Computed values

the gas-phase reaction Al(tBu)Cl2 → AlCl2 + tBu | PBE0-D3(BJ) | R(Al-C_LG) in the reactant, LG = leaving group 1.959 Å | total bond order to the leaving ligand (Wiberg-Mayer analysis) 0.77 | reciprocal of the compliance constant of the bond that breaks 215 N/m | Q_Bader(L), L = leaving ligand, reactant geometry -0.68 e | vertical electronic dissociation energy (unrelaxed fragments) 321 kJ/mol
gas-phase reaction AlMeCl2(CO) → AlMeCl2 + CO | PBE0-D3(BJ) | R(Al-C_LG) in the reactant, LG = leaving group 2.211 Å | total bond order to the leaving ligand (Wiberg-Mayer analysis) 0.44 | reciprocal of the compliance constant of the bond that breaks 50 N/m | Q_Bader(L), L = leaving ligand, reactant geometry -0.03 e | vertical electronic dissociation energy (unrelaxed fragments) 58 kJ/mol